Simulation summary

[LAK on r2SCAN geometries] a-Ga-Zn-O (cation ratio Ga:Zn = 1:2), Zn atom (neighbours O at 1.90, 1.97, 2.03 and 2.27 Å; H at 1.85 Å; nearest metal Zn at 2.91 Å; 1.85 Å from the defect) at interstitial H (charge 0; as H on metal; nearest metals Zn at 1.7 Å, Zn at 1.9 Å, Ga at 2.9 Å, Zn at 3.6 Å and Ga at 3.7 Å) (remark: a learned potential made the glass; the structure isn't a minimum in HSE06; the isotropic part lacks core polarization; this form is never the stable one in HSE06): isotropic part of the ⁶⁷Zn hyperfine interaction = -38.1 MHz, ⁶⁷Zn hyperfine coupling Axx (smallest-magnitude principal value) = -26.4 MHz, principal ⁶⁷Zn HFCC (middle in magnitude) = -37.7 MHz, principal ⁶⁷Zn HFCC (largest in magnitude) = -50.1 MHz
[B2GP-PLYP-D3(BJ)//ωB97X-D3(BJ)] gas-phase dissociative electron attachment e⁻ + PH2(NMe2) → PH(NMe2) + H⁻ (remark: not checked against measurements): thermochemical threshold at 0 K = 2.53 eV
[PBEsol + defect scattering theory] TiSi2 (Cmcm), O at an interstitial site (remark: not checked against measurements): isotropic average of the dilute-limit defect resistivity per at.% = 38.3 μΩ cm per at.%
[r2SCAN] amorphous mixed oxide of indium, gallium and zinc in the atomic proportions 1:2:1, O atom (neighbours Ga at 1.90 Å (which has 4 O), Zn at 1.96 Å (4 O), Zn at 2.00 Å (4 O); 2.09 Å from the defect) at an O vacancy (charge +1; the missing O was bonded to 1 In and 2 Ga; nearest metals Ga at 1.7 Å, In at 1.8 Å, Ga at 2.8 Å, Zn at 3.3 Å and Ga at 3.4 Å) (remark: not checked against measurements; a learned potential made the glass; this form is never the stable one in HSE06): ¹⁷O a_iso = -61.9 MHz, ¹⁷O hyperfine principal value (smallest in magnitude) = -53.1 MHz, principal ¹⁷O hyperfine coupling constant of intermediate magnitude = -53.3 MHz, principal ¹⁷O hyperfine coupling constant of largest magnitude = -79.4 MHz
[transition-state theory on r2SCAN+rVV10] hydroxylated m-ZrO2(-111), bridging OH coverage 4.5 nm⁻², bis(ethylcyclopentadienyl)ruthenium adsorbed on a full inhibitor layer of acetylacetone (enol) (bound by Hacac + OH* → C5H7O2* + H2O; 3.0 per nm²), 1.33 nm² cell, gas at 10 Pa (remark: not checked against measurements; with estimated vibrations): log₁₀ of the equilibrium fractional surface coverage of the undissociated molecule at 250 °C, reactions excluded = -8.4
[r2SCAN] amorphous InGaZnO4 cooled from the melt at 3 K/ps, Zn atom (bonded to 4 O and 1 H; to 4 O without the defect; 2.12 Å from the defect) at interstitial H (charge -1; as H on metal; nearest metals Zn at 1.8 Å, In at 2.0 Å, Zn at 2.1 Å, Ga at 3.1 Å and Ga at 3.4 Å) (remark: not checked against measurements; a learned potential made the glass; usually not the lowest form at this charge; includes a lasting rearrangement of the glass; without the cell's charged background, about 0.2 eV higher per unit of positive charge; with the core hole its sign may differ): initial-state Zn 1s core-level binding energy shift relative to the Zn average in the defect-free film = 0.19 eV, ΔEB(Zn 1s, initial state) with respect to the same site in the defect-free cell = -0.12 eV
[r2SCAN+rVV10] bare Ru(0001), surface Ru atom (bonded to 9 Ru, and to O and C of the adsorbate; level with the adsorbate-free surface's top heavy atom; one of 2 alike) beside reacted tricarbonyl(1,3-cyclohexadiene)ruthenium (split into C8H8O2Ru (on Ru) and CO (on Ru)), coverage 0.99 per nm² (remark: other products may be lower): minimum bond distance r_min(Ru–Ru) = 2.57 Å, longest Ru-Ru bond distance = 2.76 Å, surface–adsorbate Ru–O bond length = 2.22 Å, surface–adsorbate Ru–C bond length = 2.37 Å
[optB88-vdW//rev-vdW-DF2] the reaction 1/2 [Cu(iPr-amd)]2(g) + 3 AlH3(N(CH3)3)(g) → CuAl2(s) + AlH2(iPr-amd)(g) + 3 N(CH3)3(g) + 7/2 H2(g), iPr-amd: N,N'-diisopropylacetamidinate (remark: this method missed its lab check, putting depositions too far uphill): reaction energy (electronic) = -1.12 eV, free energy change of the reaction at 200 °C, 1 bar of each gas = -3.78 eV, free energy change of the reaction at 300 °C, 1 bar of each gas = -4.29 eV, free energy change of the reaction at 400 °C, 1 bar of each gas = -4.81 eV
[HSE06 (relaxed in HSE06)] interstitial H in amorphous Ga-Zn oxide (Ga:Zn = 1:1), 162-atom sample no. 6, Fermi level at the conduction band minimum, against ½H2 (remark: a learned potential made the glass; the activation energy is too high, to judge by measurements): ΔEf(min) + ΔEm(long-range) for charge state +1 = 0.94 eV
[PBEsol ΔSCF on r2SCAN+rVV10 geometries] bare NiAl(110), Ga atom (in C4H10Ga; bonded to 2 C, and to 2 Ni and Al of the surface) of reacted GaEt3 (split into C4H10Ga (on Al and Ni) and C2H5 (on Al and Ni)), coverage 1.08 per nm² (remark: its lab check passed, but had no case like this; its calibration, in a metal, may not carry over; other products may be lower): Ga 2p3/2 core-level binding energy relative to EF (calibrated against one experimental peak) = 1116.03 eV
[r2SCAN] InGaZnO4 (space group R3m) doped with 3.1×10²¹ cm⁻³ Al on 25% of the Zn sites, crystal with Ga and Zn in separate layers, periodic array of neutral dopants, at the undoped r2SCAN lattice, no spin-orbit coupling (remark: not checked against measurements): Fermi velocity relative to that of the undoped band, corrected for supercell zone folding = 0.99, spectral weight of the unfolded band at the Fermi surface = 97 %, Al character of the band at the Fermi surface = 0.9 %, projected weight of the undoped band on the atom to be replaced, at the Fermi surface = 1.9 %
[rev-vdW-DF2] solid Mo(C5Me5)(NtBu)Cl2, molecular crystal, space group P212121, 4 formula units per primitive cell: average Mo–Cl bond length = 2.371 Å, average Mo–N bond length = 1.730 Å, average Mo–C bond length = 2.392 Å, closest approach of chlorine and hydrogen atoms in different molecules = 2.78 Å, closest approach of carbon and hydrogen atoms in different molecules = 2.76 Å, min. intermol. H-H dist. = 2.25 Å